HSE predicts that the (001) surface of CdMgSe4Zn2 [No. 121] (terminated by half a plane of Zn over 2 Se, from the bulk band edges) has an electron affinity χ of 3.79 eV.
r²SCAN+U predicts that the (11-20) surface of MgMnGa2O6 [R3] (ending in O over O and O, from the bulk band edges) has an electron affinity χ of 4.69 eV.
r²SCAN gives the (10-10) surface of O6Rh2Sr [No. 162] (terminated by half a plane of SrO2 over Rh, from the bulk band edges) an electron affinity χ of 4.88 eV.
r²SCAN+rVV10 predicts that the (001) surface of iron telluride [No. 67] (terminated by Te over 2 Fe, from the bulk band edges) has an electron affinity χ of 4.11 eV.
r²SCAN+rVV10 predicts that the (110) surface of rubidium tetrachlorocadmate [No. 139] (terminated by half a plane of Cl over Rb2CdCl2, from the bulk band edges) has an electron affinity χ of 3.65 eV.
HSE predicts that the (110) surface of BaHo2O5Pd [No. 127] (terminated by half a plane of Ba2O2 over Ho, from the bulk band edges) (remark: 4f levels left out) has an electron affinity χ of 0.13 eV.
HSE predicts that the (010) surface of AlCuSTe [No. 9] (terminated by Al over TeS, from the bulk band edges) has an electron affinity χ of 3.22 eV.
r²SCAN predicts that the (20-1) surface of As2Ba2Mn2O [No. 12] (terminated by As over Mn, from the bulk band edges) has an electron affinity χ of 3.22 eV.